DFT results

amorphous indium gallium oxide with an atomic In:Ga ratio of 1:5, Ga atom (bonded to 4 O at 1.80 to 1.88 Å), pristine, quenched model 6 | LAK on r2SCAN geometries (remark: such values missed their lab check; a learned potential made the glass) | quadrupole coupling C_Q of ⁷¹Ga: -15.6 MHz